We ran LDA on SrCaSi₄(100) in I4̄m2, No. 119 (thickness t = 4.3 Å) (remark: doubtful: it includes the strain energy of another functional's geometry) and found that its surface energy is 1.08 J/m². We ran SevenNet-l3i5 (machine-learned potential) on L21 TiCu₂Al(110) (thickness t = 4.2 Å) and found that its surface energy is 1.46 J/m². When Zr₆Ru₅Pd(001) in Immm, No. 71 (thickness t = 6.9 Å) is calculated with r2SCAN, the surface energy is 2.17 J/m². We ran r2SCAN on the (001) surface of CrAl8 in I4/mmm (3.9 Å film) and found that its surface energy is 1.26 J/m². When Sc₃Ru₂IrAl₃(101̄0) in P6̄2m, No. 189 (thickness t = 11.7 Å) is calculated with r2SCAN+SOC, the surface energy is 1.70 J/m². We ran MACE-MPA-0 (machine-learned potential) on the (110) surface of Ca4AuSnN2 in Amm2 (7.1 Å film) and found that its surface energy is 0.92 J/m². We ran r2SCAN on La₆NiSn₂(111) in Fm3̄m, No. 225 (thickness t = 17.6 Å) and found that its surface energy is 0.65 J/m². We ran PET-OMat-S (machine-learned potential) on TiAu₄(101) in I4/m, No. 87 (thickness t = 6.7 Å) and found that its surface energy is 1.32 J/m². When Y₃GaSe₂(010) in Immm, No. 71 (thickness t = 8.6 Å) is calculated with PBEsol, the surface energy is 0.79 J/m². When HfTiN₂(010) in Pmmn, No. 59 (thickness t = 6.6 Å) is calculated with WC (remark: doubtful: it includes the strain energy of another functional's geometry), the surface energy is 1.69 J/m². When V₂WCr₃(100) in Cmmm, No. 65 (thickness t = 4.1 Å) is calculated with MACE-MPA-0 (machine-learned potential), the surface energy is 2.72 J/m². We ran rigid-ion Morse (force field) on TiGeO₄(100) in I4̄m2, No. 119 (thickness t = 9.3 Å) and found that its surface energy is 1.76 J/m².